{"compound": "Cu2S", "space_group": "R-3m, no. 166", "method": "DFT-r2SCAN", "bulk modulus K [GPa]": 24}
{"compound": "high-pressure orthorhombic FeP4", "method": "DFT-r2SCAN", "bulk modulus K [GPa]": 147}
{"compound": "Al2CoSi2", "space_group": "C2/m, no. 12", "method": "DFT-r2SCAN", "bulk modulus K [GPa]": 135}
{"compound": "C5H4BrNO", "space_group": "Pna21, no. 33", "method": "r2SCAN+rVV10", "bulk modulus K [GPa]": 14}
{"compound": "C13H14FIN2", "space_group": "P-1, no. 2", "method": "r2SCAN+rVV10", "bulk modulus K [GPa]": 11}
{"compound": "CuCa2NSe", "space_group": "P4/mmm, no. 123", "method": "DFT-r2SCAN", "bulk modulus K [GPa]": 81}
{"compound": "CuRhCoHf", "space_group": "Pmmm, no. 47", "method": "DFT-r2SCAN", "bulk modulus K [GPa]": 186}
{"compound": "La4GeBiS2", "space_group": "P2/m, no. 10", "method": "r2SCAN+rVV10", "bulk modulus K [GPa]": 67}
{"compound": "CoGd2Ge2", "space_group": "C2/m, no. 12", "method": "DFT-r2SCAN", "bulk modulus K [GPa]": 84}
{"compound": "Sn2InRh3Y3", "space_group": "Amm2, no. 38", "method": "DFT-r2SCAN", "bulk modulus K [GPa]": 112}
{"compound": "InCu2LaO4", "space_group": "P-3m1, no. 164", "method": "DFT-r2SCAN", "bulk modulus K [GPa]": 115}
{"compound": "VSrBaS4", "space_group": "P21/m, no. 11", "method": "r2SCAN+rVV10", "bulk modulus K [GPa]": 37}